RPBE//r²SCAN+rVV10 run on amorphous SiO2 surface bearing 4.1 OH per square nanometre, etch step (*O)3Si(OH) + HF(g) → (*O)3SiF + H2O(g) (HF replacing OH, with a neighbouring group of the surface as the proton's relay), initial d(Si–O) = 1.59, 1.61, 1.64, 1.65 Å at one Si site, 1.45 nm² supercell (remark: r2SCAN+rVV10 missed its lab check on barriers; one patch of a glass that a learned potential made; one site of one small amorphous model; the surface is metastable, as it has a lower form) finished: reverse barrier (from the adsorbed products) = 0.74 eV
rev-vdW-DF2//r²SCAN+rVV10 run on Si(100)-2×1 with each dimer capped by one NH2 and one H and all NH2 aligned along one side of the row, etch step (*Si)2(*SiH)Si(NH2) + HBr(g) → (*Si)2(*SiH)SiBr + NH3(g) (HBr replacing NH2), simulation cell of 1.18 nm² (remark: r2SCAN+rVV10 missed its lab check on barriers; a higher saddle may lie on the way; a lower path may exist; the saddle covers only a later part of the step; the saddle covers only part of the step) finished: reverse barrier (from the adsorbed products) = 0.46 eV
r²SCAN+rVV10 run on clean AlN(10-10), reaction Ga(CH3)3(g) → Ga(CH3)2* + CH3* (dissociative adsorption; Ga(CH3)2 goes to the N atom and CH3 to the Al atom) at two top atoms that face each other across a trough (bare Al and bare N), 1.23 nm² cell (remark: this method missed its lab check on barriers; a higher saddle may lie on the way; the saddle covers only a later part of the step; the saddle covers only part of the step; the saddle may be that of another motion) finished: reverse barrier = 0.50 eV
HSE06-D3(BJ)//r²SCAN+rVV10 with a ωB97M-V cluster correction run on H-terminated Ge(100)-(2×1) (one H per dimer atom), etch step (*Ge)Ge(OH)3 + HF(g) → *GeH + GeF(OH)3(g) (HF breaking the last Ge-Ge back bond; once the site has reacted with 2 H2O), simulation cell of 1.28 nm² (remark: r2SCAN+rVV10 missed its lab check on barriers; may include the relief of strain in an etched pit) finished: reverse barrier (from the adsorbed products) = 2.09 eV